Computed values

Task: estimate the r2SCAN result for an In atom (bonded to 5 O; 3.87 Å from the defect) at an O vacancy holding one H (charge +1; as H on metal; the missing O was bonded to 1 In, 2 Ga and 1 Zn; nearest metals Ga at 1.8 Å, Zn at 2.1 Å, In at 2.3 Å, Ga at 2.3 Å and Ga at 3.4 Å) in amorphous InGaZnO4 (remark: such values missed their lab check, which had only other elements; a learned potential made the glass).
Answer: ¹¹⁵In quadrupolar coupling constant C_Q -270 MHz and asymmetry ηQ of the quadrupole coupling tensor 0.67